DFT results

LaGa3Al2 (P-3m1) by DFT-PBEsol -> E_form -0.39 eV per atom
monoclinic MoP2 (#12) by DFT-PBEsol -> frequency of the lowest Γ-point optical mode (negative values denote imaginary frequencies) 186.1 cm-1, electron-phonon coupling strength λ 0.287, average distance an electron travels between collisions at 300 K 7.642 nm
tetragonal Mn3CuN (#115) by HSE12s -> calculated band gap E_g 0.00 eV
monoclinic Sc2PdPtZn (#8) by DFT (r2SCAN) -> density of states within about 0.4 eV of the Fermi energy 0.606 states/eV per atom, maximum phonon frequency at Γ (simulation cell) 265.2 cm-1, energy relative to the composition-weighted average of Sc2Pd2Zn and Sc2Pt2Zn in their Immm forms -7.907 meV per atom